Ba3SrZnAu (Pmm2, #25)
functional: DFT-r2SCAN
average distance between Ba and its 4 nearest neighbours: 3.451 Å